Calculated properties

[r²SCAN] IrPt3Sb8 in R-3: DOS(EF) = 0.30 per eV per atom
[r²SCAN] Nb5In in Cmmm, No. 65: ε″ (interband, 0.5 eV) = 99, ε″ (interband, 0.75 eV) = 68, ε″ (interband, 1 eV) = 49, ε″ (interband, 1.25 eV) = 38, ε″ (interband, 1.5 eV) = 34, ε″ (interband, 2 eV) = 28